Q: What does r²SCAN give for tetragonal La2Pt4CuSn3 in P-4m2?
A: The average volume of lanthanum atoms by Bader partitioning is 22.5 Å3, the average volume of platinum atoms by Bader partitioning is 25.1 Å3, the average volume of copper atoms by Bader partitioning is 14.5 Å3 and the average volume of tin atoms by Bader partitioning is 19.2 Å3.